First-principles data

The vacancy complexed with a fluorine interstitial in silicon (Si) (q = +1, point group Cs) was studied in r2SCAN (remark: the structure may be metastable in r2SCAN), where its length of the F–Si bond at the defect center in a supercell of 64 lattice sites with single-k-point sampling equals 1.657 Å and its total spin moment m_spin equals 0 Bohr magnetons.

An F atom (bonded to Si of the surface) of reacted ClF3 (split into ClF2HO (with OH from the slab, with no bond to the surface) and F (on Si)) on low-cristobalite SiO2 (101) facet terminated by single silanols at 4.9/nm² (areal coverage of 0.61 per square nanometer) was studied in r2SCAN+rVV10 (remark: other products may be lower), where its bond length between adsorbate F and surface Si equals 1.58 Å and its z − z(top heavy atom of the adsorbate-free surface) equals -0.3 Å.